Q: What does optB86b-vdW on r2SCAN geometries give for solute Ir atoms in molybdenum monocarbide (MoC) (#187) (element-rich limits at μi = μi(pure element) or where a vacancy formation energy reaches zero, other compounds neglected) (remark: the same calculation in r2SCAN missed its lab check; may not be converged with the cell's size; this route is in doubt)?
A: The equilibrium activation energy of diffusion by C vacancies, from its most stable site (Mo-rich) is 8.39 eV and the equilibrium activation energy of diffusion by C vacancies, from its most stable site (C-rich) is 9.74 eV.